crystal  space group  system  method  remark  result
YAl  Cmcm  randomly placed Al vacancies, 6.2 per 100 lattice sites, or 12% of the Al sites, atoms at rest, averaged over directions  LDA + Kubo-Greenwood on PBEsol geometries  even the perfect host changes shape in PBEsol, so it may not keep this structure; many defects may have changed form on relaxing; a cell changed shape, which a film might not allow; not fully relaxed  residual electrical resistivity 131 μΩ·cm; ratio of residual resistivity ρ_0 to defect content 21 μΩ cm per % of sites
amorphous SiO2 with 4.1 OH per nm²  -  reaction O-H* + O-Mg(EtCp)* → (O)2Mg* + EtCpH (later ligand exchange; following O-H* + Mg(EtCp)2 → O-Mg(EtCp)* + EtCpH; the grafted Mg is bonded to one O and one OH of the surface), 1.45 nm² cell  transition-state theory on r²SCAN+rVV10  this method missed its lab check on barriers; one patch of a glass that a learned potential made; the products lie above the transition state  lg k (k in s⁻¹) from the initial state at 100 °C 6.2; lg k (k in s⁻¹) from the initial state at 200 °C 7.6; lg k (k in s⁻¹) from the initial state at 300 °C 8.5; lg k (k in s⁻¹) from the initial state at 400 °C 9.1
vacancy-compensated Be-doped Pca2₁ HfO2, Be on 3.12% of cation sites and vacancies on 1.56% of O sites  -  (111) thin film, in-plane biaxial strain -2%, one Hf31BeO63 quasirandom supercell, homogeneous ferroelectric switching with the path passing through the tetragonal polymorph  DFT (LDA)  not checked against measurements; the tetragonal structure is distorted  transition-state energy for polarization switching, relative to the initial polar state 48.7 meV per formula unit; total energy change on polarization reversal with the dopant configuration frozen -2.6 meV per formula unit; P_s = ΔP/2 along the c axis 56.6 μC/cm²
clean Si(001)-2×1  -  band of the rock of SnH2 bonded to Ge (mixed with the torsion of SnH2 bonded to Ge; one mode per cell) at the reacting site after the step SnH4(g) → SnH3* + H* (at neighbouring atoms of two dimers in one row (bare Si and bare Ge)), 2.4 nm² cell  r²SCAN+rVV10  the product may have lower forms  harmonic vibrational wavenumber ν̃ 389 cm-1; ω_harm (D in place of H) 278 cm-1
H3O⁺-mediated W–O bond hydrolysis in WO2(OH)–OWO2OH (WO3 cluster model) in aqueous solution  -  explicit solvation by 2 extra waters, 1 molar etchant, hydrolytic mechanism  PBE0-D3(BJ)/SMD//B3LYP-D4  this method missed its lab check; includes the metal's uptake of water; the metal may hold too few waters; forms with a further bridge, which can be much lower, were left out  G(reactant complex) − G(separated reactants) at 25 °C 4.9 kJ/mol; ΔG of the product complex vs. separated reactants (25 °C) 27.5 kJ/mol
amorphous Ga2O3  -  Ga atom (bonded to 6 O; 3.53 Å from the defect) at an O vacancy holding one H (charge +1; as H on metal; the missing O was bonded to 3 Ga; nearest metals Ga at 1.6 Å, Ga at 2.8 Å, Ga at 3.0 Å, Ga at 3.1 Å and Ga at 3.3 Å)  LAK on r²SCAN geometries  such values missed their lab check; a learned potential made the glass  C_Q (e²qQ/h) of ⁷¹Ga -22.5 MHz
pristine Ta(110)  -  band of the skeletal bend at CH bonded to two C and two Ta (mixed with the skeletal bend at Ta bonded to two C and 10 Ta; the higher in wavenumber of 2 such; one mode per cell) at the reacting site after the step RuCp2 → Ru(C5H5)* + C5H5*, 1.2 nm² supercell  r²SCAN+rVV10  not checked against measurements; the product may have lower forms  integrated IR absorption intensity per cell, polarised along the surface normal 0.0 km/mol
In-Zn-O in the amorphous phase (In:Zn at. ratio 5:1)  -  O atom (bonded to 3 In; to 4 In without the defect; 2.38 Å from the defect) at an O vacancy (charge +2; the missing O was bonded to 4 In; nearest metals In at 2.1 Å, In at 2.4 Å, In at 2.6 Å, In at 3.1 Å and In at 3.1 Å)  DFT-r2SCAN  not checked against measurements; a learned potential made the glass; without the cell's charged background, about 0.2 eV higher per unit of positive charge; with the core hole its sign may differ  O 1s XPS binding energy shift (initial-state approximation) referenced to the mean of all O sites in the defect-free film 0.20 eV; initial-state O 1s core-level shift (CLS) from the same atom's binding energy in the pristine structure 0.24 eV
orthorhombic RhSi  Pnma, No. 62  Ar_{i}, minimum-energy configuration, Ar dissolved from the elemental gas  r²SCAN+rVV10 on rescaled r²SCAN geometries  not checked against measurements; the small cell strains the interstitial, raising its energy  heat of solution without zero-point correction 9.15 eV; E_sol incl. r2SCAN ZPE 9.20 eV
pristine Mo(110)  -  band of the in-plane vibration of H bonded to three Mo (mixed with the up-and-down vibration of H bonded to three Mo; the higher in wavenumber of 2 such; one mode per cell) at the reacting site after the step SiHMe3 → SiMe3* + H*, 1.1 nm² supercell  DFT-PBEsol  not checked against measurements; the product may have lower forms  integrated IR absorption intensity per cell, polarised along the surface normal 0.7 km/mol
amorphous In-Ga-Zn oxide (In:Ga:Zn = 4:1:1)  -  O atom (bonded to 2 In and 1 Ga at 1.87 to 2.10 Å), defect-free, quenched sample 6  DFT-r2SCAN  such values missed their lab check; a learned potential made the glass  C_Q (e²qQ/h) of ¹⁷O 4.44 MHz; quadrupolar asymmetry parameter η_Q 0.16
O2 adsorbed on Rh(211) precovered with 1.7 (MeCp) per nm²  -  1.78 nm² cell  optB88-vdW//rev-vdW-DF2  the same calculation in rev-vdW-DF2 missed its lab check on clean surfaces; the layer rearranges into a lower form than its reference; it may split as it lands  adsorption energy E_ads (negative = bound) -2.42 eV
F/NH-terminated β-Si3N4(0001) (6.0 F/nm², 6.0 NH/nm²)  -  etch step (*N)2(*NH)SiF + HF(g) + H2O(g) → (*N)(*NH)SiF2 + *NH + H2O(g) (HF breaking the Si-N back bond (to *N), with H2O as the proton's relay), 1.50 nm² supercell  r²SCAN+rVV10  this method missed its lab check on barriers  ΔE‡ relative to the adsorbed reactants 1.23 eV; relative TS energy (separated reactants = 0) 0.17 eV; reverse activation energy relative to the adsorbed products 0.64 eV
interstitial H near the interface of SiO2 on relaxed Si0.25Ge0.75(001)  -  site in a-SiO2 at 5.7 Å from interface no. 2, bound to 1 O in the +1 state and to 1 Si in the -1 state  DFT-r2SCAN  one site in one model; its depth differs with its charge; the same calculation in HSE06 missed its lab check  effective correlation energy U_eff at charge state 0 -1.21 eV
Cl transfer to the surface (NiCl2* → NiCl* + Cl*) on the Si-terminated NiSi2(111) slab with a preadsorbed I layer of 6.1 atoms nm⁻²  -  1.15 nm² surface supercell  harmonic transition-state theory on r²SCAN+rVV10//rev-vdW-DF2  the same calculation in rev-vdW-DF2 missed its lab check on clean surfaces' barriers; a bond is so stretched that an adsorbate may be little more than its pieces; further bonds break past the saddle  lg(k_fwd/s⁻¹) at 200 °C 12.0; lg(k_fwd/s⁻¹) at 300 °C 12.0; lg(k_fwd/s⁻¹) at 400 °C 12.1
Si3N4 on polar-face GaN  -  N atom (bonded to 4 Ga at 1.92 to 1.97 Å; 3.2 Å from the defect's centre; 6.0 Å into the GaN from the interface at the N face (000-1) of GaN) at an N vacancy (charge +1; 6.0 Å into the GaN from the interface at the N face (000-1) of GaN) in a stack  r²SCAN ΔSCF on HSE06 geometries  atoms' shifts narrowly missed their lab check; one small model of the interface  N 1s XPS chemical shift relative to the average binding energy inside defect-free GaN 0.41 eV
amorphous Ga-Zn oxide (Ga:Zn = 5:1)  -  O atom (neighbours Ga at 1.89 Å (which has 4 O), Ga at 1.92 Å (4 O), Ga at 1.97 Å (6 O), Zn at 2.07 Å (6 O)), defect-free, quenched sample 3  LAK ΔSCF on r²SCAN geometries  not checked against measurements; a learned potential made the glass  O 1s core-level shift (CLS) from the mean O binding energy in the pristine film 0.44 eV
bilayer of a-HfO2 on top of a-Al2O3  -  O atom (bonded to 3 Al at 1.78 to 1.93 Å; 4.3 Å from the defect's centre; 5.1 Å into the amorphous Al2O3 from the other interface) at an O vacancy (charge +2; 4.2 Å into the amorphous Al2O3 from the interface) in a stack  HSE06 ΔSCF  atoms' shifts narrowly missed their lab check; one small model of the interface; includes a wider rearrangement of the stack  ΔBE (O 1s, same atom, with defect minus without) 1.84 eV
a 4-atom Nb cluster on bare NiAl(110)  -  unreacted with the surface  RPBE  the same calculation in r2SCAN+rVV10 missed its lab check  ΔE(upright or heaped − flat-lying) 1.27 eV
Y2O3(111) (bixbyite, hydroxylated, bridging OH: 3.1 nm⁻²)  -  C atom (in C5H7O2; bonded to O and 2 C; one of 2 alike) of reacted acetylacetone (enol) (split into C5H7O2 (on Y) and H (on O)), adsorbed at a surface density of 0.52 × 10¹⁴ per cm²  r²SCAN on r²SCAN+rVV10 geometries  other products may be lower; less sure, as electrons probably drifted into a level that the hole pulls down  Bader charge on C in the core-hole state, including the charge of the hole -0.39 e; Bader electron gain ΔN of the adsorbate in response to core ionization (overestimates the transferred charge) 0.26
gas-phase ligand-exchange reaction TaHI4 + AlH3 → TaH2I3 + AlH2I  -  -  transition-state theory with Eckart tunneling on CCSD(T)//ωB97X-D3(BJ)  not checked against measurements; in ωB97M-V at 300 °C it's limited by collisions, so only an upper bound; overstated, as the saddle lies below the reactants; its basis overbinds saddles with such heavy atoms, so the barrier is probably too low  log10 rate constant (cm3 molecule-1 s-1, 100 °C, high-P limit) -9.4; log10 rate constant (cm3 molecule-1 s-1, 200 °C, high-P limit) -9.3; log10 rate constant (cm3 molecule-1 s-1, 300 °C, high-P limit) -9.3; log10 rate constant (cm3 molecule-1 s-1, 400 °C, high-P limit) -9.3
bare Co(0001) surface  -  O atom (in C5MoO5; bonded to C; one of 3 alike) of the adsorbed product of the step Mo(CO)6 → Mo(CO)5* + CO*, adsorbed at a surface density of 1.19 × 10¹⁴ per cm²  PBEsol ΔSCF on r²SCAN+rVV10 geometries  not checked against measurements; the product may have lower forms  O 1s XPS chemical shift (work function of the adsorbate-free surface added) from O bound to C in gas-phase molybdenum hexacarbonyl -2.35 eV
cubic GaNi  Pm-3m, No. 221  (110) surface plane, outermost Ga atom of a relaxed 1×1 slab, Ni–Ga-terminated on both sides, thickness 16.3 Å, interlayer spacing 2.03 Å at the cleavage plane  DFT-r2SCAN  -  outward relaxation relative to the bulk-terminated position 0.15 Å; magnitude of the lateral shift from the unrelaxed bulk position 0.00 Å; partial charge from Bader analysis 0.25 e; shortest gallium-nickel distance 2.505 Å
B-site-doped BAs (F-43m) with 5.7×10²⁰ Be atoms per cm³ (1.56% of that sublattice)  -  periodic neutral impurities, r2SCAN lattice of the undoped host, spin-orbit coupling neglected  DFT-r2SCAN  not checked against measurements  theoretical undoped host band gap 1.364 eV